Simulation summary

Formula & Case & Method & Remark & Result \\
\hline
reaction Ni(tmeda)Cl2* → NiCl2* + tmeda* on Ni/Si-terminated NiSi(111) precovered with 2.6 H per nm² & 1.54 nm² cell, tmeda: tetramethylethylenediamine & harmonic transition-state theory on optB88-vdW//rev-vdW-DF2 & the same calculation in rev-vdW-DF2 missed its lab check on clean surfaces' barriers; an adsorbed state may be short-lived; the path may rise further; only an estimate, as no saddle converged; may be too fast, as any rise to the separated fragments isn't counted & log10 of the forward rate constant in s⁻¹ at 200 °C 9.4; log10 of the forward rate constant in s⁻¹ at 300 °C 9.9; log10 of the forward rate constant in s⁻¹ at 400 °C 10.3 \\
H scission step SiHOC(CH$_{3}$)(CHC(CH$_{3}$)(O))* → SiOC(CH$_{3}$)(CHC(CH$_{3}$)(O))* + H* on the (100) facet of Ir & - & harmonic transition-state theory on optB88-vdW//rev-vdW-DF2 & the same calculation in rev-vdW-DF2 missed its lab check on barriers; the barrier may be far too high, as the top wasn't joined to the reactant; no saddle, as the path falls straight to the products & log10 of the forward rate constant in s⁻¹ at 200 °C 7.3; log10 of the forward rate constant in s⁻¹ at 300 °C 8.4; log10 of the forward rate constant in s⁻¹ at 400 °C 9.2; log10 of the reverse rate constant in s⁻¹ at 300 °C, per site at unit coverages 5.1 \\
bond-breaking step O$_{3}$* → O$_{2}$* + oxygen adatom on rhodium (111) with a preadsorbed CO density of 9.9 nm⁻² & supercell area of 1.01 nm² & harmonic transition-state theory on RPBE//rev-vdW-DF2 & it may split as it lands & log10 of the forward rate constant in s⁻¹ at 200 °C 13.0; log10 of the forward rate constant in s⁻¹ at 300 °C 13.1; log10 of the forward rate constant in s⁻¹ at 400 °C 13.1 \\
BI$_{3}$(ads) → BI$_{2}$(ads) + I(ads) on the Mo(110) surface & - & harmonic transition-state theory on rev-vdW-DF2 & this method missed its lab check on barriers; no saddle, as the path falls straight to the products; a reactant or product has no intact minimum; further bonds break past the saddle & log10 of the forward rate constant in s⁻¹ at 200 °C 12.7; log10 of the forward rate constant in s⁻¹ at 300 °C 12.8; log10 of the forward rate constant in s⁻¹ at 400 °C 12.8; log10 of the reactive sticking probability at 300 °C 0.0 \\
the reaction Nb(CH3)3Cl2* → Nb(CH3)3Cl* + Cl* on Si-terminated NbSi2(10-12) precovered with 7.8 Cl per nm² & 1.53 nm² cell & harmonic transition-state theory on optB88-vdW//rev-vdW-DF2 & the same calculation in rev-vdW-DF2 missed its lab check on clean surfaces' barriers; the surface itself rearranges; an adsorbed state may be short-lived; the layer has a lower arrangement that the search missed; the layer rearranges into a higher form than its reference, and a lower one may exist; may be too fast, as any rise to the separated fragments isn't counted & log10 of the forward rate constant in s⁻¹ at 200 °C -28.8; log10 of the forward rate constant in s⁻¹ at 300 °C -22.2; log10 of the forward rate constant in s⁻¹ at 400 °C -17.6 \\
CH$_{3}$OH* → CH$_{3}$O* + H*, Ru(10$\bar{1}$5), 2.4 Me-amd nm⁻² precoverage & 1.69 nm² cell, Me-amd: N,N'-dimethylacetamidinate & harmonic transition-state theory on RPBE//rev-vdW-DF2 & the reactant is unbound in this method, so this means little & log10 of the forward rate constant in s⁻¹ at 200 °C 7.5; log10 of the forward rate constant in s⁻¹ at 300 °C 8.4; log10 of the forward rate constant in s⁻¹ at 400 °C 9.1 \\
CH$_{3}$CHCH$_{2}$* → CH$_{3}$CHCH* + H* step on the (001) face of Al/Cu-terminated η2-CuAl, indexed with b < c < a & - & harmonic transition-state theory on optB88-vdW//rev-vdW-DF2 & the same calculation in rev-vdW-DF2 missed its lab check on barriers & log10 of the forward rate constant in s⁻¹ at 200 °C 1.5; log10 of the forward rate constant in s⁻¹ at 300 °C 3.6; log10 of the forward rate constant in s⁻¹ at 400 °C 5.1; log10 of the reverse rate constant in s⁻¹ at 300 °C, per site at unit coverages 7.9; log10 of the reactive sticking probability at 300 °C -2.1 \\
the reaction Al(C2H5)3* → Al(C2H5)2* + C2H5* on Al-terminated Al3Ta(110) precovered with 2.9 N(CH3)2 per nm² & 1.4 nm² cell & harmonic transition-state theory on rev-vdW-DF2 & this method missed its lab check on clean surfaces' barriers; it may split as it lands; the layer rearranges into a higher form than its reference, and a lower one may exist; may be too fast, as any rise to the separated fragments isn't counted & log10 of the forward rate constant in s⁻¹ at 200 °C 8.5; log10 of the forward rate constant in s⁻¹ at 300 °C 8.8; log10 of the forward rate constant in s⁻¹ at 400 °C 9.0 \\
Al(Me-amd)I2(ads) → AlI$_{2}$(ads) + Me-amd(ads) on Al-terminated Ni$_{2}$Al$_{3}$(10$\bar{1}$1) & Me-amd: N,N'-dimethylacetamidinate & harmonic transition-state theory on r²SCAN+rVV10//rev-vdW-DF2 & the same calculation in rev-vdW-DF2 missed its lab check on barriers; an adsorbate has partly split; only an estimate, as no saddle converged & log10 of the forward rate constant in s⁻¹ at 200 °C -1.9; log10 of the forward rate constant in s⁻¹ at 300 °C 0.9; log10 of the forward rate constant in s⁻¹ at 400 °C 2.9 \\
decomposition of CH$_{2}$N* into CH$_{2}$* and N* over the Mo/Si-terminated (110) facet of MoSi$_{2}$ in its tetragonal phase & - & harmonic transition-state theory on RPBE//rev-vdW-DF2 & - & log10 of the forward rate constant in s⁻¹ at 200 °C -0.9; log10 of the forward rate constant in s⁻¹ at 300 °C 1.6; log10 of the forward rate constant in s⁻¹ at 400 °C 3.4; log10 of the reverse rate constant in s⁻¹ at 300 °C, per site at unit coverages -2.1 \\
CCHCHCHC* → CHCHCHC* + C* on Pt(111) & - & harmonic transition-state theory on RPBE//rev-vdW-DF2 & the barrier may be too low, as DFT didn't follow the whole path & log10 of the forward rate constant in s⁻¹ at 200 °C -7.1; log10 of the forward rate constant in s⁻¹ at 300 °C -3.7; log10 of the forward rate constant in s⁻¹ at 400 °C -1.3; log10 of the reverse rate constant in s⁻¹ at 300 °C, per site at unit coverages 3.5 \\
reaction Ni(iPr-amd)2* → Ni(CH3CH(CH2)NC(CH3)NCH(CH3)CH3)(iPr-amd)* + H* on Al/Ni-terminated NiAl(110) precovered with 12.2 Al per nm² & 1.64 nm² cell, iPr-amd: N,N'-diisopropylacetamidinate & harmonic transition-state theory on r²SCAN+rVV10//rev-vdW-DF2 & the same calculation in rev-vdW-DF2 missed its lab check on clean surfaces' barriers; the surface itself rearranges; may be too fast, as any rise to the separated fragments isn't counted & log10 of the forward rate constant in s⁻¹ at 200 °C 0.9; log10 of the forward rate constant in s⁻¹ at 300 °C 3.0; log10 of the forward rate constant in s⁻¹ at 400 °C 4.4; log10 of the reactive sticking probability at 300 °C 0.0 \\